Calculated properties

crystal; space group; functional; remark; E_f [eV/atom]
tetragonal YNi2Sb2; P4/nmm, tetragonal; LDA; doubtful: it includes the strain energy of another functional's geometry; -0.63